Task: estimate the r2SCAN + spin-orbit coupling result for electrons in Ca3WO6 (space group R-3).
Answer: S at carrier concentration 1e+18 cm⁻³ and T = 300 K -670 μV/K, S at carrier concentration 1e+19 cm⁻³ and T = 300 K -472 μV/K, S at carrier concentration 1e+20 cm⁻³ and T = 300 K -276 μV/K and S at carrier concentration 1e+21 cm⁻³ and T = 300 K -94 μV/K

Task: estimate the HSE06 + spin-orbit coupling result for p-type conduction in B₂S₄Sr (space group R3̄).
Answer: S at carrier concentration 1e+18 cm⁻³ and T = 300 K 690 μV/K, S at carrier concentration 1e+19 cm⁻³ and T = 300 K 492 μV/K, S at carrier concentration 1e+20 cm⁻³ and T = 300 K 295 μV/K and S at carrier concentration 1e+21 cm⁻³ and T = 300 K 116 μV/K

Task: estimate the r2SCAN + spin-orbit coupling result for p-type conduction in BCuSSe (space group Cc).
Answer: S at carrier concentration 1e+18 cm⁻³ and T = 300 K 444 μV/K, S at carrier concentration 1e+19 cm⁻³ and T = 300 K 254 μV/K, S at carrier concentration 1e+20 cm⁻³ and T = 300 K 108 μV/K and S at carrier concentration 1e+21 cm⁻³ and T = 300 K 52 μV/K

Q: What does r2SCAN + spin-orbit coupling give for electrons in rock-salt LaSb (space group Fm-3m) (remark: The undoped crystal's own electrons and holes change the coefficient by 10 μV/K or more up to 10²⁰ per cm³ at 300 K, up to 10²⁰ at 600 K and up to 10²⁰ at 900 K, and the second set's often at heavier doping and lower temperature too. Those values hang on the overlap, and on giving electrons and holes the same relaxation time. r2SCAN can close a real gap. HSE06 gives these bands no gap)?
A: The S at carrier concentration 1e+18 cm⁻³ and T = 300 K is -15 μV/K, the S at carrier concentration 1e+19 cm⁻³ and T = 300 K is -15 μV/K, the S at carrier concentration 1e+20 cm⁻³ and T = 300 K is -19 μV/K and the S at carrier concentration 1e+21 cm⁻³ and T = 300 K is -22 μV/K.